Calculated properties

compound	case	theory	zero-point energy [eV]
gaseous GeCl2(OEt)	name: dichloro(ethoxo)germanium	ωB97X-D3(BJ)	2.007